1. TaNO in I41md, (110) surface, 9.7 Å film: SevenNet-l3i5 (machine-learned potential) surface energy γ 1.61 J m⁻²